DFT results

DFT-r2SCAN gives the vacancy–hydrogen complex ($\mathrm{V_{B}}$–$\mathrm{H_{i}}$) in c-boron nitride (charge 0, C3v symmetry, atom: the defect's H, with 1 N as neighbours) a d(H···N) to the closest acceptor that N–H points towards of 2.01 angstrom, a R(N···N) to the nearest acceptor faced by the N–H group of 2.76 angstrom and a N-H···N angle to the nearest acceptor that the N-H bond points toward of 128 deg.
DFT-r2SCAN predicts that the scandium–hydrogen complex ($\mathrm{Sc_{Ga}}$–$\mathrm{H_{i}}$) in wurtzite gallium nitride [P6$_{3}$mc, No. 186] (charge +1, Cs symmetry, atom: the defect's H, with 1 N as neighbours) has a d(H···N) to the closest acceptor that N–H points towards of 2.23 angstrom, a R(N···N) to the nearest acceptor faced by the N–H group of 2.94 angstrom and a N-H···N angle to the nearest acceptor that the N-H bond points toward of 125 deg.
DFT-r2SCAN gives the phosphorus–hydrogen complex ($\mathrm{P_{Si}}$–$\mathrm{H_{i}}$) in beta-silicon nitride (charge 0, Cs symmetry, atom: the defect's H, with 1 N as neighbours) a d(H···N) to the closest acceptor that N–H points towards of 2.25 angstrom, a R(N···N) to the nearest acceptor faced by the N–H group of 2.97 angstrom and a N-H···N angle to the nearest acceptor that the N-H bond points toward of 127 deg.